crystal	symmetry	system	theory	result
rock-salt TaC	Fm-3m	+1.5% shear strain between [001] and [110]	PET-OMAD-S (machine-learned potential)	energy relative to the unstrained structure 0.836 meV per atom; shear stress τ 1.614 GPa
Ag1 Ca1 Cl1 Se1	R-3m	-1.5% biaxial strain in the (0001) plane	rVV10	energy relative to the unstrained structure 1.947 meV per atom; ⟨σ∥⟩ (tension positive) -0.867 GPa
Al3 As5 B2	Imm2	-3% biaxial strain in the (100) plane	PET-MAD-S 1.6+D3(BJ) (machine-learned potential)	energy relative to the unstrained structure 24.23 meV per atom; ⟨σ∥⟩ (tension positive) -7.162 GPa
TaNbCo4Al6	I4/mmm	+1% biaxial strain in the (100) plane, other dimensions held	PET-OMAD-S (machine-learned potential)	energy relative to the unstrained structure 3.031 meV per atom; ⟨σ∥⟩ (tension positive) 3.668 GPa
rock-salt CdS	Fm-3m	+1% uniaxial strain along [111], other dimensions held	MACE-MPA-0 (machine-learned potential)	energy relative to the unstrained structure 0.713 meV per atom; uniaxial normal stress (compression negative) 1.090 GPa
CdI2-type germanium diiodide	P-3m1	+1.5% biaxial strain in the (0001) plane	LDA	energy relative to the unstrained structure 2.176 meV per atom; ⟨σ∥⟩ (tension positive) 0.731 GPa
O9 Sr3 Ti2 Zr1	P-3m1	-2.4% biaxial strain in the (0001) plane	rigid-ion Morse (force field)	energy relative to the unstrained structure 16.45 meV per atom; ⟨σ∥⟩ (tension positive) -8.884 GPa
Ca2 O10 Si1 Sn1 Ti2	C2	+2.25% biaxial strain in the (010) plane, other dimensions held	PET-OMAD-S (machine-learned potential)	energy relative to the unstrained structure 8.574 meV per atom; ⟨σ∥⟩ (tension positive) 4.687 GPa